First-principles data

compound	space group	case	theory	result
AgBS2	-	(100) film, about 13 Å thick (on the ordered crystal's own axes)	LDA	VBM depth below vacuum 5.86 eV
AgPd4	No. 166	neutral Pd vacancy (VPd) (next to 3 Ag and 9 Pd), 35-atom cell	PBEsol	density of states N(E) averaged over approximately E_F ± 0.4 eV 1.387 states/eV per atom